Computed values

- H diffusion along the (11-21)[1-100] symmetric tilt grain boundary in hcp Ru: RPBE (remark: the same calculation in r2SCAN missed its lab check) segregation energy from its most stable site in bulk Ru (negative if bound) 0.01 eV
- gas-phase reaction Hf(MeCp)2(CH3)2 + SiH(NH2)3 → HfH(MeCp)(CH3)2 + Si(NH2)3(cyclo[C(CH3)CHCHCHCH]), second reactant: a molecular model of a hydride on nitride; surface modeled: silicon nitride: transition-state theory with Eckart tunneling on PW6B95-D3(BJ)//ωB97X-D3(BJ) (remark: not checked against measurements; another of the model's groups binds in the highest saddle, which may lie too low) log10 of the rate constant in cm³ molecule⁻¹ s⁻¹ (100 °C, high-pressure limit) -38.7, log10 of the rate constant in cm³ molecule⁻¹ s⁻¹ (200 °C, high-pressure limit) -34.2, log10 of the rate constant in cm³ molecule⁻¹ s⁻¹ (300 °C, high-pressure limit) -31.2, log10 of the rate constant in cm³ molecule⁻¹ s⁻¹ (400 °C, high-pressure limit) -29.1